[DFT (r2SCAN)] GaCa (space group Cmcm, no. 63): bulk resistivity at room temperature = 40.5 uOhm cm
[DFT (r2SCAN)] B1 ScSe: bulk resistivity at room temperature = 65.5 uOhm cm
[DFT (r2SCAN)] AlB2-type Al2Th: bulk resistivity at room temperature = 18.8 uOhm cm
[DFT-PBEsol] AlZn2Y (space group Fm-3m, no. 225): bulk resistivity at room temperature = 23.2 uOhm cm
[DFT (r2SCAN)] CaRh2Si2 (space group I4/mmm): bulk resistivity at room temperature = 10.8 uOhm cm
[DFT (r2SCAN)] Ni2Po2Cl (space group R-3m, no. 166): bulk resistivity at room temperature = 25.5 uOhm cm
[DFT (r2SCAN)] GaZnPt6 (space group Fm-3m, no. 225): bulk resistivity at room temperature = 29.4 uOhm cm
[DFT-PBEsol] shandite-type Pb2Pd3Se2: bulk resistivity at room temperature = 106.8 uOhm cm
[DFT (r2SCAN)] V3MoP4 (space group P-6m2): bulk resistivity at room temperature = 29.1 uOhm cm
[DFT (r2SCAN)] ZnPdMgLi (space group F-43m, no. 216): bulk resistivity at room temperature = 6.6 uOhm cm
[DFT (r2SCAN)] ThAuGe (space group P3m1): bulk resistivity at room temperature = 84.3 uOhm cm
[DFT-PBEsol] Cd2PdCa (space group Cmcm, no. 63): bulk resistivity at room temperature = 14.2 uOhm cm
[DFT (r2SCAN)] Ca2Cu (space group I4/mmm): bulk resistivity at room temperature = 14.7 uOhm cm
[DFT-PBEsol] Be3CuMgLi (space group R3m, no. 160): bulk resistivity at room temperature = 8.4 uOhm cm
[DFT (r2SCAN)] ZnCaSi (space group P6_3/mmc, no. 194): bulk resistivity at room temperature = 79.7 uOhm cm
[DFT-PBEsol] SnRh2Mg (space group Fm-3m, no. 225): bulk resistivity at room temperature = 7.7 uOhm cm
[DFT (r2SCAN)] CaNiCu4 (space group P-6m2): bulk resistivity at room temperature = 7.2 uOhm cm
[DFT (r2SCAN)] InCu4Li (space group F-43m, no. 216): bulk resistivity at room temperature = 9.1 uOhm cm
[DFT (r2SCAN)] LuNbB4 (space group P6/mmm): bulk resistivity at room temperature = 8.7 uOhm cm
[DFT (r2SCAN)] Rh2BaGeAs (space group I4mm, no. 107): bulk resistivity at room temperature = 38.8 uOhm cm
[DFT-PBEsol] NaRhH3 (space group Pm-3m): bulk resistivity at room temperature = 1.5 uOhm cm
[DFT (r2SCAN)] TlLa3N (space group Pm-3m, no. 221): bulk resistivity at room temperature = 42.1 uOhm cm
[DFT (r2SCAN)] ZrScN2 (space group P4/mmm, no. 123): bulk resistivity at room temperature = 10.7 uOhm cm
[DFT-PBEsol] Pt5AlP (space group P4/mmm): bulk resistivity at room temperature = 19.7 uOhm cm
[DFT-PBEsol] Tl2PdLi3 (space group P4/mmm, no. 123): bulk resistivity at room temperature = 11.8 uOhm cm
[DFT (r2SCAN)] MoGeSi (space group P4/nmm, no. 129): bulk resistivity at room temperature = 14.9 uOhm cm
[DFT (r2SCAN)] Tc2TiSi6 (space group I4/mmm, no. 139): bulk resistivity at room temperature = 56.1 uOhm cm
[DFT (r2SCAN)] Al4NiLaGe2 (space group R-3m, no. 166): bulk resistivity at room temperature = 20.5 uOhm cm
[DFT (r2SCAN)] RhCa2H4 (space group I4/mmm, no. 139): bulk resistivity at room temperature = 26.9 uOhm cm
[DFT-PBEsol] NaC3 (space group P-3m1, no. 164): bulk resistivity at room temperature = 11.7 uOhm cm
[DFT (r2SCAN)] LiPtCu2 (space group P4/mmm): bulk resistivity at room temperature = 4.3 uOhm cm
[DFT (r2SCAN)] Li5Sb (space group P6/mmm, no. 191): bulk resistivity at room temperature = 22.5 uOhm cm